At the r2SCAN level, Ba2PdZn4Si3 (P-4m2) shows a volume of 20.5 Å³ per atom.